BaSr2Nb2O8 [#160]
functional: SevenNet-l3i5+D3(BJ) (machine-learned potential)
remark: doubtful: the cell and its end members may not have kept one structure
formation energy referenced to the R-3m phases of Ba3Nb2O8 and Sr3Nb2O8: 19.27 meV per atom